First-principles data

Q: What does DFT-PBE give for L10 NiFe (#123) (uniaxially strained by -1.6% along [001])?
A: The density of states within about 0.2 eV of the Fermi level is 0.640 states/eV per atom, the mean Fermi velocity is 4.666 10⁵ m/s, the spin polarisation near the Fermi level is -48.62 %, the largest spin moment on one atom is 2.644 μB, the energy relative to the unstrained cell is 1.857 meV/atom and the uniaxial stress, positive in tension is -2.940 GPa.
In experiments on unstrained Fe0.5Ni0.5 (alloy, Fm-3m), the ordered moment is 2.6 μB (for Fe, neutron diffraction and magnetometry).

Q: What does SCAN give for the Ta-W-Co compound TaWCo6 (#187)?
A: The density of states within about 0.2 eV of the Fermi level is 0.853 states/eV per atom.

Task: estimate the DFT (r2SCAN) result for hcp Cd (P63/mmc) (+2.25% uniaxial strain along [11-20]).
Answer: density of states within about 0.2 eV of the Fermi level 0.281 states/eV per atom, mean Fermi velocity 11.91 10⁵ m/s, energy relative to the unstrained cell 1.007 meV/atom and uniaxial stress, positive in tension 1.430 GPa

Q: What does DFT-PBEsol give for the Au-Ag-Cu-In compound AuAg2CuIn (#160)?
A: The density of states within about 0.2 eV of the Fermi level is 0.291 states/eV per atom.

Q: What does PW91 give for the manganese aluminum boride MnAl2B6 (#12)?
A: The density of states within about 0.2 eV of the Fermi level is 0.250 states/eV per atom, the spin polarisation near the Fermi level is 4.61 % and the largest spin moment on one atom is 2.383 μB.

Task: estimate the DFT-PBEsol result for the Ag-Zn-Cd-Sn compound Ag3Zn3CdSn (#25) (remark: doubtful: the k-mesh, or the interpolation on it, may be too coarse).
Answer: density of states within about 0.2 eV of the Fermi level 0.304 states/eV per atom

Q: What does DFT-PBE give for the Fe-Ga compound Fe3Ga (#225) (same cell size and shape as Fe3Si)?
A: The density of states within about 0.2 eV of the Fermi level is 0.875 states/eV per atom, the mean Fermi velocity is 2.292 10⁵ m/s, the spin polarisation near the Fermi level is -11.38 % and the largest spin moment on one atom is 2.277 μB.
In experiments on unstrained Fe3Ga (Fm-3m), the ordered moment is 1.5 μB (for Fe, 298 K, site A).

Q: What does DFT (LDA) give for the lithium oxide Li2O3 (#224) (remark: doubtful)?
A: The density of states within about 0.2 eV of the Fermi level is 0.420 states/eV per atom.

Task: estimate the DFT-PBEsol result for Fe3GaBi (R-3m) (+0.8% biaxial strain in the (0001) plane).
Answer: density of states within about 0.2 eV of the Fermi level 0.625 states/eV per atom, spin polarisation near the Fermi level 0.34 % and largest spin moment on one atom 2.185 μB

Task: estimate the DFT-PBEsol result for ordered NbAs0.25P0.75 (#5) ((010) biaxial strain, ε_∥ = +2.25%, ε_⊥ = 0) (remark: doubtful).
Answer: density of states within about 0.2 eV of the Fermi level 0.130 states/eV per atom

Task: estimate the r2SCAN+rVV10 result for GeSiCSn (R3m).
Answer: density of states within about 0.2 eV of the Fermi level 0.177 states/eV per atom

Q: What does DFT (LDA) give for LuNi2Si2 (I4/mmm) (-2% biaxial strain in the (001) plane)?
A: The density of states within about 0.2 eV of the Fermi level is 0.669 states/eV per atom.

Task: estimate the PW91 result for the silver indium tin antimonide Ag5InSnSb (#25) ((001) plane strained biaxially by +1.5%).
Answer: density of states within about 0.2 eV of the Fermi level 0.321 states/eV per atom, energy relative to the unstrained cell 1.226 meV/atom and mean in-plane stress, positive in tension 0.761 GPa

Q: What does DFT (LDA) give for HfTi3N4 (P4/mmm)?
A: The density of states within about 0.2 eV of the Fermi level is 0.401 states/eV per atom.

Task: estimate the WC result for the lead titanium rhenium oxide Pb2TiReO6 (#225).
Answer: density of states within about 0.2 eV of the Fermi level 0.425 states/eV per atom

Task: estimate the DFT-PBE result for the Li-Hf-Zr compound LiHfZr2 (#25) (at 4.5 gigapascals).
Answer: density of states within about 0.2 eV of the Fermi level 1.135 states/eV per atom